DFT results

## alpha-SnSe, shear strain of +1.12% between the [010] and [001] directions
rev-vdW-DF2 results
hole effective mass (harmonic mean over directions): 0.266 m₀
energy relative to the unstrained structure: 0.398 meV per atom
shear stress component: 0.416 GPa
expt.: unstrained SnSe (orthorhombic, distorted NaCl, Pnma): hole mass 0.15 m_e

## ordered SnCd3S3.5Se0.5 (space group P3m1)
GLLB-SC results
remark: doubtful
hole effective mass (harmonic mean over directions): 0.494 m₀

## ZnCsP (space group P-6m2), -0.8% uniaxial strain parallel to [1-100]
DFT (r2SCAN) results
remark: doubtful
hole effective mass (harmonic mean over directions): 0.281 m₀

## HfSrGe2O6 (space group F-43m), using the SrHfPb2O6 cell parameters
DFT (PBEsol) results
remark: doubtful
hole effective mass (harmonic mean over directions): 1.468 m₀

## C5H5BO4 (space group P21/c)
r²SCAN+D3(BJ) results
hole effective mass (harmonic mean over directions): 2.349 m₀

## ScSF (space group Pmmn)
vdW-DF results
remark: doubtful
hole effective mass (harmonic mean over directions): 0.619 m₀

## ZnAg2Hf2F14 (space group C2/m)
DFT (r2SCAN) results
remark: doubtful
hole effective mass (harmonic mean over directions): 1.979 m₀

## C4H4FN3O (space group P21/c), at 4 GPa
DFT (LDA) results
hole effective mass (harmonic mean over directions): 4.275 m₀

## Au3KRb2Sb2 (space group R-3m)
DFT (r2SCAN) results
hole effective mass (harmonic mean over directions): 0.513 m₀

## C4H5BrN2O (space group P-1), at 2 GPa
optB88-vdW results
hole effective mass (harmonic mean over directions): 2.638 m₀

## CuLiPb2S2F2 (space group P-4m2)
hybrid DFT (HSE06) results
remark: doubtful
hole effective mass (harmonic mean over directions): 1.831 m₀

## C5H5BrClN (space group Pca21), at p = 2 GPa
r²SCAN+D3(BJ) results
remark: doubtful
hole effective mass (harmonic mean over directions): 3.207 m₀

## C3H3ClN2O3 (space group P21/m)
r²SCAN+D3(BJ) results
remark: doubtful
hole effective mass (harmonic mean over directions): 3.508 m₀

## MgSnPb3Te5 (space group R3m), uniaxial strain ∥ [11-20]: -3%, transverse dimensions constant
vdW-DF2 results
hole effective mass (harmonic mean over directions): 0.127 m₀

## NbGaO4 (space group C2/m), uniaxial strain ∥ [100]: +1.5%, transverse dimensions constant
DFT (PBEsol) results
remark: doubtful
hole effective mass (harmonic mean over directions): 2.503 m₀

## Cd2GeSiN4 (space group I-42m), +3% biaxial strain in the (001) plane, other dimensions held
MS-B86bl results
remark: doubtful: the gap is so narrow that the bands may be inverted
hole effective mass (harmonic mean over directions): 1.553 m₀